Formula & Symmetry & System & Theory & Remark & Work function Φ [eV] \\
\hline
Ni3Ba & R-3m & (11-20) facet, 10.2 Å thick layer & DFT-r2SCAN & doubtful: the cells may be in different spin or electronic states, so their differences needn't come from the stated change & 2.94 \\
Sn6Au2Pd & C2/m & (100) facet, 20.2 Å thick layer & DFT-HSE06 & - & 4.36 \\
CV2 & - & (110) film, about 7 Å thick, with Mo for the outermost V & DFT (LDA) & - & 3.27 \\
YAu & Cmcm & (100) surface, 11.1 Å film & DFT-r2SCAN & - & 3.32 \\
PtMg4Si2 & R-3m & (11-20) facet, 6.6 Å thick layer & DFT-PBEsol & - & 3.99 \\
MnRhPtAl & F-43m & (110) surface, 4.3 Å film & DFT-r2SCAN & - & 4.69 \\
Sc3As2 & Pnma & (010) facet, 3.9 Å thick layer & DFT-r2SCAN & - & 3.42 \\
Cu2NiCo & R-3m & (11-20) facet, 3.7 Å thick layer & DFT-r2SCAN & - & 4.46 \\